Computed values

rhombohedral Ge₃Sn₆C (R3m)
functional: GFN1-xTB (tight binding)
average volume per atom: 26 Å³/atom

rhombohedral Mg₂CdZn₂S₅ (magnesium cadmium zinc sulfide) (R3m)
functional: r²SCAN
unit-cell parameter a: 3.952 angstrom
c lattice constant: 48.62 angstrom
calculated density: 3.425 g/cc
average nearest-neighbor distance ⟨d_NN⟩: 2.395 angstrom